r²SCAN run on orthorhombic Ag₅Pt₅Sr₂ [Pmmm] finished: average Bader volume of Sr = 18.3 Å³, average Bader volume of Pt = 22.2 Å³, average Bader volume of Ag = 18.0 Å³
r²SCAN run on tetragonal Al₄AuNi [P4/mmm] finished: average Bader volume of Ni = 30.4 Å³, average Bader volume of Au = 35.8 Å³, average Bader volume of Al = 8.2 Å³